Simulation summary

r2SCAN+rVV10 predicts that a slab model of the orthorhombic Pca21 ZrO$_2$ (101) surface (free-standing, 16 cation layers) (bulk polarization along c, pristine surfaces, named by the polarization of the unrelaxed slab) (remark: not checked against measurements; the film left that phase as it relaxed, and what it became depends on the search) has a mean bond length of O bound to 2 cations (at the polarization's negative face) of 2.03 Å, a mean Bader charge of O bound to 2 cations (at the polarization's negative face) of -1.26 e, a mean bond length of O bound to 3 cations (at the polarization's negative face) of 2.12 Å and a mean Bader charge of O bound to 3 cations (at the polarization's negative face) of -1.32 e.
r2SCAN+rVV10 predicts that a free-standing (101) film of 8 cation layers cut from polar orthorhombic (Pca21) HfO2 (polar axis c, at -1.5% biaxial strain, with 1 × (OH⁻ added on the positive face and H⁺ added on the negative face) per 35 Å² cell) (remark: not checked against measurements) has a mean bond length of O bound to 2 cations (at the polarization's negative face) of 1.97 Å, a mean Bader charge of O bound to 2 cations (at the polarization's negative face) of -1.25 e, a mean bond length of O bound to 3 cations (at the polarization's negative face) of 2.12 Å, a mean Bader charge of O bound to 3 cations (at the polarization's negative face) of -1.31 e, a mean bond length of OH bound to 2 cations (at the polarization's negative face) of 2.20 Å and a mean Bader charge of OH bound to 2 cations (at the polarization's negative face) of -0.70 e.
r2SCAN+rVV10 predicts that a freestanding Hf$_{0.5}$Zr$_{0.5}$O$_2$ membrane with (010) faces and 5 cation layers, derived from the antipolar orthorhombic Pbca polymorph (bare slab with cations ordered in alternating Hf and Zr planes, Miller indices for a 10.0 × 5.2 × 5.1 Å cell) (remark: not checked against measurements) has a mean bond length of O bound to 2 cations (at the face with the lower vacuum level) of 1.98 Å, a mean Bader charge of O bound to 2 cations (at the face with the lower vacuum level) of -1.23 e, a mean bond length of O bound to 3 cations (at the face with the lower vacuum level) of 2.14 Å and a mean Bader charge of O bound to 3 cations (at the face with the lower vacuum level) of -1.34 e.